First-principles data

Calculations on SiF4 on the (100) surface of iridium with optB88-vdW//rev-vdW-DF2 (remark: the same calculation in rev-vdW-DF2 missed its lab check on binding energies) yield a harmonic ΔG_ads at 200 °C, 10 Pa of 0.78 eV, a harmonic ΔG_ads at 300 °C, 10 Pa of 0.99 eV and a harmonic ΔG_ads at 400 °C, 10 Pa of 1.20 eV.